## LaTa3O9 (C2/m), -0.8% uniaxial strain along [001]
PBEsol results
E(ε) − E(0): 0.544 meV atom⁻¹
stress along the uniaxial loading direction (positive for tension): -1.407 GPa

## HgZn$_{5}$Se$_{6}$ (Pm), +1% biaxial strain in the (001) plane
Stillinger-Weber (force field) results
E(ε) − E(0): 1.798 meV atom⁻¹
average in-plane stress (tensile positive): 1.228 GPa

## ordered W$_{0.75}$Mo$_{0.25}$SeTe$_{0.75}$S$_{0.25}$ (Pm), +2.25% shear strain between [100] and [010]
PET-MAD-S 1.6+D3(BJ) (machine-learned potential) results
E(ε) − E(0): 2.376 meV atom⁻¹
σ$_{shear}$: 1.480 GPa

## Ge$_{2}$CO$_{2}$ (I-4m2), -1.6% biaxial strain in the (001) plane
LDA results
E(ε) − E(0): 5.815 meV atom⁻¹
average in-plane stress (tensile positive): -5.179 GPa

## ZnGePAs (I2$_{1}$2$_{1}$2$_{1}$), +2% uniaxial strain along [010], other dimensions held
PBE results
E(ε) − E(0): 2.759 meV atom⁻¹
stress along the uniaxial loading direction (positive for tension): 2.074 GPa

## GeSiO4 (P21), -1.5% biaxial strain in the (001) plane, other dimensions held
PBEsol results
E(ε) − E(0): 0.993 meV atom⁻¹
average in-plane stress (tensile positive): -0.744 GPa

## TlAlF4 (P4/mmm), +3% uniaxial strain along [001]
PBEsol results
E(ε) − E(0): 2.213 meV atom⁻¹
stress along the uniaxial loading direction (positive for tension): 2.147 GPa

## CeMg (Pm-3m), +2.4% uniaxial strain along [001], other dimensions held
PET-OMat-S (machine-learned potential) results
E(ε) − E(0): 1.571 meV atom⁻¹
stress along the uniaxial loading direction (positive for tension): 0.723 GPa

## HfW (Pm-3m), +2.4% biaxial strain in the (110) plane, other dimensions held
PET-OMAD-S (machine-learned potential) results
E(ε) − E(0): 20.99 meV atom⁻¹
average in-plane stress (tensile positive): 7.476 GPa

## 33R-SiC, +1% uniaxial strain along [1-100], other dimensions held
PET-MAD-S 1.6+D3(BJ) (machine-learned potential) results
E(ε) − E(0): 1.492 meV atom⁻¹
stress along the uniaxial loading direction (positive for tension): 4.576 GPa

## MnFe$_{2}$ (Fmmm), +1.6% biaxial strain in the (010) plane, other dimensions held
MEAM (force field) results
E(ε) − E(0): 6.715 meV atom⁻¹
average in-plane stress (tensile positive): 5.424 GPa

## ordered Al$_{0.75}$Ga$_{0.25}$As (P-43m), -2.25% biaxial strain in the (111) plane
r2SCAN results
E(ε) − E(0): 13.19 meV atom⁻¹
average in-plane stress (tensile positive): -4.189 GPa

## ordered PdSe$_{0.5}$Te$_{0.5}$ (P-6m2), +2% biaxial strain in the (11-20) plane
PET-OMAD-S (machine-learned potential) results
E(ε) − E(0): 4.000 meV atom⁻¹
average in-plane stress (tensile positive): 1.587 GPa

## Li$_{2}$Ag$_{3}$In$_{3}$ (Cm), +3% biaxial strain in the (001) plane, other dimensions held
PET-OMAD-S (machine-learned potential) results
E(ε) − E(0): 13.11 meV atom⁻¹
average in-plane stress (tensile positive): 3.553 GPa

## C15 NbCr$_{2}$, -1.2% biaxial strain in the (001) plane
PET-OMAD-S (machine-learned potential) results
E(ε) − E(0): 1.269 meV atom⁻¹
average in-plane stress (tensile positive): -1.364 GPa

## ordered Ge$_{1.5}$Si$_{1.5}$N$_{4}$ (Cc), -1.5% biaxial strain in the (100) plane
PET-OMAD-S (machine-learned potential) results
E(ε) − E(0): 6.117 meV atom⁻¹
average in-plane stress (tensile positive): -5.791 GPa